bilayer with WSe2 on top of SnS
functional: r2SCAN+rVV10 with HSE06 band edges
electron barrier from the lower sheet into the upper: -0.529 eV

cubic GaN (110) covered by HfSe3 (001)
functional: r2SCAN+rVV10 with HSE06 band edges
valence offset (film less substrate): 0.198 eV
conduction offset (film less substrate): -1.98 eV

interface of SrSnO3 with Sr0.5Ca0.5SnO3, (001) orientation, at the in-plane lattice constant of PbSnO3
functional: a dielectric-dependent hybrid+SOC
hole barrier from the first layer into the second: 0.0668 eV
calculated first layer's gap: 4.18 eV
calculated second layer's gap: 4.33 eV

AuFe4Nb (#216)
functional: r2SCAN+rVV10
formation energy: -0.03 eV per atom

interface of AlAs with AlGaAs (Al fraction 0.75), (110) orientation, at the in-plane lattice constant of GaAs
functional: HSE06+SOC
electron barrier from the first layer into the second: 0.134 eV
hole barrier from the first layer into the second: -0.149 eV
calculated first layer's gap: 1.97 eV
calculated second layer's gap: 1.95 eV

Pm-3m VRh3(110) on Pnma LaGaO3(001)
functional: r2SCAN+rVV10
remark: this method failed a lab check: work of separation
work of separation: 2.56 J/m²

WSeS on WS2
functional: r2SCAN+rVV10 with HSE06 band edges
remark: this method failed a lab check: barrier for holes
hole barrier from the lower sheet into the upper: 0.0522 eV

bilayer with GaGeTe on top of In2Se3-oct
functional: r2SCAN+rVV10 with HSE06 band edges
remark: unreliable, as it has next to no gap; this method failed a lab check: barrier for holes
hole barrier from the lower sheet into the upper: -1.01 eV